Calculated properties

At the r2SCAN+U level, monoclinic Al2VO4 [No. 11] shows a spin rotation per unit length along the spiral propagation direction of 175 ° per nm, a spin-spiral wavelength λ of 21 Å and a canting angle from collinear alignment of the spin spiral's closest spins that rotate relative to each other of 25 deg.